Calculated properties

formula & case & theory & remark & C-O distance in the transition state (breaking bond) [Å] & magnitude of the transition state's imaginary frequency (rigid slab) [cm-1] & net Bader charge on the adsorbate in the transition state [e] & zero-point correction to the forward barrier [eV] \\
\hline
dissociation of adsorbed CH$_3$OH into adsorbed CH$_3$ and OH on Ir(211) with 1.6 cyclopentadienyl (Cp) per nm² already adsorbed & 1.82 nm² surface supercell & rev-vdW-DF2 & - & 1.85 & 597 & -0.12 & -0.12 \\
surface step COOH* → CO* + OH* on aluminum/copper-terminated θ-CuAl$_2$(101) & - & rev-vdW-DF2 & the saddle is mainly another motion than the bond's breaking & 1.41 & 32 & -0.80 & -0.05 \\